short-circuited TiN(111)/Pca2_1-Hf0.5Zr0.5O2(001)/TiN(111) heterostructure with each electrode terminated by its Ti plane, 8 cation planes thick, ordered alloy, rock-salt TiN strained to fit the film, abrupt single-domain model, polarization counted from cubic fluorite, with Zr in place of all the outermost cations at its top interface, polarized toward the top interface; LDA on r2SCAN+rVV10 geometries (remark: the same calculation in HSE06 missed its lab check; a band edge may be pinned at the Fermi level; electrons in the film probably pin an interface's barrier); Φn (P pointing away from the interface) 0.67 eV; n-type Schottky barrier with polarisation pointing towards the interface 0.31 eV; hole Schottky barrier height with polarization pointing away from the interface 3.31 eV; Schottky barrier for holes ΦBp (P toward the contact) 3.67 eV
(0001)-oriented wurtzite Al0.75Y0.25N between short-circuited hafnium-terminated HfN(111) electrodes, 8 cation layers thick, ordered alloy with minority cations in zigzag chains, rock-salt HfN strained to match the film, abrupt interfaces, single domain; LDA on r2SCAN+rVV10 geometries (remark: the same calculation in HSE06 missed its lab check); Φn (P pointing away from the interface) 0.41 eV; n-type Schottky barrier with polarisation pointing towards the interface 0.89 eV; hole Schottky barrier height with polarization pointing away from the interface 2.39 eV; Schottky barrier for holes ΦBp (P toward the contact) 1.90 eV
shorted capacitor of tetragonal (P4mm) BaTiO3 (001) on SrO-ended SrRuO3(001) and under TiN(001), 17 cation planes thick, ending in TiO2, cubic perovskite SrRuO3 and rock-salt TiN strained to fit the film, abrupt single-domain model, polarized away from the top interface; HSE06 band edges on the r2SCAN+rVV10 line-up (remark: this method missed its lab check; the top electrode is strained by up to 6.1%; sensitive to the k-mesh; sensitive to spin; a band edge is near the Fermi level in r2SCAN+rVV10, so carriers may spill into the film; electrons in the film probably pin an interface's barrier); Φn (P pointing away from the interface) 0.45 eV; n-type Schottky barrier with polarisation pointing towards the interface 0.49 eV; hole Schottky barrier height with polarization pointing away from the interface 2.89 eV; Schottky barrier for holes ΦBp (P toward the contact) 2.85 eV
parallel-plate capacitor of wurtzite-type Al0.67Sc0.33N(0001) with both Mo(110) plates grounded, 8 cation planes thick, ordered alloy with zigzag chains of the rarer cation, bcc Mo strained to fit the film, abrupt single-domain model, with Hf in place of all the outermost cations at its top interface, polarized toward the top interface; PBEsol on r2SCAN+rVV10 geometries (remark: the same calculation in HSE06 missed its lab check); Φn (P pointing away from the interface) 0.66 eV; n-type Schottky barrier with polarisation pointing towards the interface 0.76 eV; hole Schottky barrier height with polarization pointing away from the interface 2.08 eV; Schottky barrier for holes ΦBp (P toward the contact) 1.98 eV
a shorted capacitor of polar (Pca21) ZrO2 (111) between Ru(0001) electrodes, 6 cation planes thick, hcp Ru strained to fit the film, abrupt single-domain model, polarization counted from cubic fluorite, with 1/2 O removed and 1/2 F added for each outermost cation at its top interface, polarized toward the top interface; r2SCAN+rVV10 (remark: the same calculation in HSE06 missed its lab check); Φn (P pointing away from the interface) 1.59 eV; n-type Schottky barrier with polarisation pointing towards the interface 1.74 eV; hole Schottky barrier height with polarization pointing away from the interface 2.76 eV; Schottky barrier for holes ΦBp (P toward the contact) 2.62 eV
a shorted capacitor of tetragonal (P4mm) PbZr0.5Ti0.5O3 (001) between Ni-ended NiAl(001) electrodes, 17 cation planes thick, ending in PbO, ordered alloy, CsCl-type NiAl strained to fit the film, abrupt single-domain model; HSE06 band edges on the r2SCAN+rVV10 line-up (remark: this method missed its lab check); Φn (P pointing away from the interface) 1.77 eV; n-type Schottky barrier with polarisation pointing towards the interface 1.04 eV; hole Schottky barrier height with polarization pointing away from the interface 1.77 eV; Schottky barrier for holes ΦBp (P toward the contact) 2.49 eV
zero-bias MIM junction of FE ZrO2(001) (Pca2_1) with W(110) on both sides, 8 cation planes thick, bcc W strained to fit the film, abrupt single-domain model, polarization counted from cubic fluorite, with 1 O added for each outermost cation at its top interface, polarized away from the top interface; TASK on r2SCAN+rVV10 geometries (remark: the same calculation in HSE06 missed its lab check); Φn (P pointing away from the interface) 2.33 eV; n-type Schottky barrier with polarisation pointing towards the interface 2.29 eV; hole Schottky barrier height with polarization pointing away from the interface 2.79 eV; Schottky barrier for holes ΦBp (P toward the contact) 2.83 eV
NiAl(001)/KNbO3(001)/NiAl(001) capacitor (P4mm film, Ni-terminated electrodes) under short-circuit boundary conditions, film of 16 cation layers, bottom termination NbO2, top termination KO, CsCl-structure NiAl electrodes matched to the film lattice, ideal abrupt interfaces, single-domain, P directed away from the bottom interface; HSE06 band edges on the r2SCAN+rVV10 line-up (remark: this method missed its lab check; sensitive to the k-mesh; carriers spilled into the film in r2SCAN+rVV10, so barriers and fields reflect a pinned band edge, not the interface); Φn (P pointing away from the interface) 0.14 eV; n-type Schottky barrier with polarisation pointing towards the interface 0.00 eV; hole Schottky barrier height with polarization pointing away from the interface 2.77 eV; Schottky barrier for holes ΦBp (P toward the contact) 2.91 eV